- thermal ALD, Cu(hfac)2 → Zn(C2H5)2, Cu on Cu(111), doses: 10 Pa for 2 s then 100 Pa for 10 s, with 5 s purges, hfac: hexafluoroacetylacetonate: a mean-field microkinetic model on r²SCAN+rVV10//rev-vdW-DF2 (worse than guessing on published processes) (remark: this model missed its lab check; the precursor already loosens a ligand as it lands; the model has no sink for the precursor's carbon, so any that stays limits growth; the cycles deposit an excess of the co-reactant's metal, off the film's composition, with solid C favoured; the co-reactant alone keeps depositing its own metal; the outcome rests on a by-product's vapour pressure, which is very unsure) net per-cycle Cu growth at 200 °C 2.4 atoms/nm², net per-cycle Cu growth at 300 °C 2.5 atoms/nm², net per-cycle Cu growth at 400 °C 2.3 atoms/nm²